r2SCAN+rVV10 on rev-vdW-DF2 geometries gives an ordered monolayer of the sulfonic acid C6H6O3S (R-SO3H → RSO3* + ½ H2, R = phenyl) on bare Ta(110) (4.35 molecules per nm², 2 per cell) (remark: not checked against measurements) a reaction energy per molecule (from the uncoated surface and the gas, negative if favourable) of -3.13 eV and a work function of the uncoated surface of 5.00 eV.
BEEF-vdW on rev-vdW-DF2 geometries predicts that an ordered monolayer of the amine C12H27N (R-NH2 → RNH2*, R = dodecyl) on bare rutile SnO2(110) (3.11 molecules per nm², 2 per cell) (remark: not checked against measurements; sensitive to the slab's thickness) has a reaction energy per molecule (from the uncoated surface and the gas, negative if favourable) of -2.04 eV.
rev-vdW-DF2 predicts that an ordered monolayer of the carboxylic acid C19H38O2 (R-COOH → RCOO* + ½ H2, R = octadecyl) on uncoated RuAl(110) substrate (3.99 molecules per nm², 1 per cell) (remark: not checked against measurements; r2SCAN+rVV10's magnetism here may be an artefact) has a reaction energy per molecule (from the uncoated surface and the gas, negative if favourable) of -2.82 eV, a reaction energy per area (from the uncoated surface and the gas, negative if favourable) of -11.3 eV/nm² and a work function of the uncoated surface of 4.95 eV.
optB88-vdW on rev-vdW-DF2 geometries predicts that an ordered monolayer of the phosphonic acid C11H23O3P (R-PO(OH)2 → RPO3H* + H*, R = undec-10-enyl, H* on a surface anion) on bare rutile TiO2(110) (5.23 molecules per nm², 2 per cell) (remark: not checked against measurements; sensitive to the slab's thickness; not every molecule is bonded to the surface; protons moved, so the layer isn't quite the equation's product) has a reaction energy per molecule (from the uncoated surface and the gas, negative if favourable) of -3.17 eV.
BEEF-vdW on rev-vdW-DF2 geometries predicts that an ordered monolayer of the aminosilane C14H16F17NSi (O-H* + R-SiMe2(NMe2) → O-SiMe2R* + HNMe2, R = 1H,1H,2H,2H-perfluorodecyl) on Si(111), with one OH on each top Si atom (2.23 molecules per nm², 2 per cell) (remark: not checked against measurements) has a reaction energy per molecule (from the uncoated surface and the gas, negative if favourable) of -1.50 eV.
optB88-vdW on rev-vdW-DF2 geometries predicts that an ordered monolayer of the alcohol C18H38O (R-OH → RO* + ½ H2, R = octadecyl) on uncoated TiN(100) substrate (4.48 molecules per nm², 2 per cell) (remark: not checked against measurements) has a reaction energy per molecule (from the uncoated surface and the gas, negative if favourable) of -3.51 eV.
rev-vdW-DF2 predicts that an ordered monolayer of the alkyne C8H6 (R-C≡CH → RCC* + ½ H2, R = phenyl) on bare Ir(111) (4.49 molecules per nm², 2 per cell) (remark: not checked against measurements; a thicker slab probably binds a little more strongly) has a reaction energy per molecule (from the uncoated surface and the gas, negative if favourable) of -1.97 eV and a reaction energy per area (from the uncoated surface and the gas, negative if favourable) of -8.8 eV/nm².
optB88-vdW on rev-vdW-DF2 geometries gives an ordered monolayer of the phosphonic acid C12H11O3P (R-PO(OH)2 → RPO3H* + ½ H2, R = biphenyl-4-yl) on bare Ni(111) surface (3.21 molecules per nm², 1 per cell) (remark: not checked against measurements) a reaction energy per molecule (from the uncoated surface and the gas, negative if favourable) of -2.48 eV.
optB88-vdW on rev-vdW-DF2 geometries predicts that an ordered monolayer of the phosphonic acid C7H9O3P (R-PO(OH)2 → RPO3H* + ½ H2, R = benzyl) on bare Rh(111) surface (4.6 molecules per nm², 2 per cell) (remark: not checked against measurements) has a reaction energy per molecule (from the uncoated surface and the gas, negative if favourable) of -1.97 eV.
r2SCAN+rVV10 on rev-vdW-DF2 geometries gives an ordered monolayer of the thiol C6HF5S (R-SH → RS* + ½ H2, R = pentafluorophenyl) on bare Ag(111) surface (3.97 molecules per nm², 2 per cell) (remark: not checked against measurements; without the metal adatoms that real thiolates bind) a reaction energy per molecule (from the uncoated surface and the gas, negative if favourable) of -1.24 eV.
rev-vdW-DF2 predicts that an ordered monolayer of the phosphonic acid C12H27O3P (R-PO(OH)2 → RPO3H* + H*, R = dodecyl, H* on a surface anion) on bare (010) facet of the β polymorph of Ga2O3 (4.37 molecules per nm², 3 per cell) (remark: not checked against measurements; the uncoated surface has a lower, rebuilt form; protons moved, so the layer isn't quite the equation's product) has a reaction energy per molecule (from the uncoated surface and the gas, negative if favourable) of -4.11 eV and a reaction energy per area (from the uncoated surface and the gas, negative if favourable) of -17.9 eV/nm².
BEEF-vdW on rev-vdW-DF2 geometries gives an ordered monolayer of the phosphonic acid C7H9O3P (R-PO(OH)2 → RPO3H* + H*, R = benzyl, H* on a surface anion) on clean (0001) facet of α-phase Al2O3 (3.41 molecules per nm², 2 per cell) (remark: not checked against measurements; protons moved, so the layer isn't quite the equation's product; includes a rearrangement of the surface) a reaction energy per molecule (from the uncoated surface and the gas, negative if favourable) of -3.56 eV.
optB88-vdW on rev-vdW-DF2 geometries predicts that an ordered monolayer of the thiol C12H23F3S (R-SH → RS* + H*, R = 12,12,12-trifluorododecyl, H* on a surface anion) on uncoated AlN(10-10) substrate (3.24 molecules per nm², 1 per cell) (remark: not checked against measurements) has a reaction energy per molecule (from the uncoated surface and the gas, negative if favourable) of -4.43 eV.
BEEF-vdW on rev-vdW-DF2 geometries gives an ordered monolayer of the thiol C8H18S (R-SH → RS* + H*, R = octyl, H* on a surface anion) on bare tetragonal SrTiO3(001), TiO2-ended (3.3 molecules per nm², 1 per cell) (remark: not checked against measurements) a reaction energy per molecule (from the uncoated surface and the gas, negative if favourable) of -1.37 eV.
rev-vdW-DF2 gives an ordered monolayer of the phosphonic acid C12H24F3O3P (R-PO(OH)2 → RPO3H* + ½ H2, R = 12,12,12-trifluorododecyl) on bare Pt(111) (3.75 molecules per nm², 1 per cell) (remark: not checked against measurements) a reaction energy per molecule (from the uncoated surface and the gas, negative if favourable) of -1.79 eV, a reaction energy per area (from the uncoated surface and the gas, negative if favourable) of -6.7 eV/nm² and a work function of the uncoated surface of 5.99 eV.
rev-vdW-DF2 gives an ordered monolayer of the phosphonic acid C7H9O3P (R-PO(OH)2 → RPO3H* + ½ H2, R = benzyl) on bare Au(111) surface (3.43 molecules per nm², 1 per cell) (remark: not checked against measurements; without the herringbone reconstruction) a reaction energy per molecule (from the uncoated surface and the gas, negative if favourable) of -0.82 eV, a reaction energy per area (from the uncoated surface and the gas, negative if favourable) of -2.8 eV/nm² and a work function of the uncoated surface of 5.46 eV.